[PBEsol] SnGeSi2Se8 (Imm2, no. 44): formation energy from the elements = -0.06 eV atom⁻¹
[r2SCAN+D3(BJ)] AlGa2B3As6 (Amm2, no. 38) (remark: doubtful: it includes the strain energy of another functional's geometry): formation energy from the elements = 0.58 eV atom⁻¹
[r²SCAN] Pd4Pt2Ge2Si (Pm, no. 6) (remark: doubtful: it includes the strain energy of another functional's geometry): formation energy from the elements = -0.55 eV atom⁻¹
[r²SCAN] PbGe2Se3 (P-3m1, no. 164): formation energy from the elements = -0.30 eV atom⁻¹